DFT results

full-Heusler Co2FeGa, +2.4% biaxial strain in the (001) plane | mBEEF | near-Fermi-level density of states (DOS, window half-width ≈ 0.2 eV) 0.430 states/eV per atom | mean carrier speed at the Fermi energy 4.337 10⁵ m/s | spin polarization around the Fermi energy -7.38 % | maximum site-projected spin moment 2.881 Bohr magnetons | ΔE vs. the undeformed cell 11.47 meV per atom | direction-averaged in-plane stress σip (positive for tension) 5.977 GPa